According to unimolecular rate theory on PBE0-D3(BJ), gaseous CH3CH2NCH2 (10 Pa in N2 diluent (100 Pa)) (remark: the same calculation in ωB97M-V missed its lab check on main-group rates; faster routes may be missing) has a log10(k_max / s⁻¹) for total one-step unimolecular decomposition at 100 °C, with k_max an upper bound of -22.0, a log10(k_max / s⁻¹) for total one-step unimolecular decomposition at 200 °C, with k_max an upper bound of -13.4, a log10(k_max / s⁻¹) for total one-step unimolecular decomposition at 300 °C, with k_max an upper bound of -8.0, a log10(k_max / s⁻¹) for total one-step unimolecular decomposition at 400 °C, with k_max an upper bound of -4.4 and a temperature at which the upper bound on the total single-step unimolecular decomposition rate constant reaches 0.01 s⁻¹ of 490 °C.